Simulation summary

Within r2SCAN, Ag$_{3}$AuGeSb$_{3}$ [#123] is found to have a D$_{calc}$ of 8.771 g cm⁻³, an average nearest-neighbor distance of 2.824 Å, a cell parameter a of 5.668 Å, a unit-cell parameter c of 5.648 Å, an average distance from Au to its 6 nearest neighbors of 2.831 Å and an average distance from Ag to its 6 nearest neighbors of 2.831 Å.